DFT results

- CoNiSi2As2 (space group R3m), neutral As vacancy (next to 3 Co, 1 Ni and 6 Si), 24-atom cell: DFT (PBE) density of states N(E) averaged over approximately E_F ± 0.4 eV 0.491 states/eV per atom
- In5Ga3Al2Sb10 (space group Pm): PBEsol+D3 (remark: doubtful: it includes the strain energy of another functional's geometry) mixing energy relative to Ga4AlSb5 and In4AlSb5 in the Cm structure 6.243 meV atom⁻¹
- monoclinic Ga4AlP2N3 (space group Cm): DFT (PBE) mixing energy relative to Ga4AlP5 and Ga4AlN5 in the Imm2 structure 199.4 meV atom⁻¹
- wurtzite HgSe, (10-10) surface, 3.8 Å film: DFT (PBEsol) E_surf 0.15 J m-2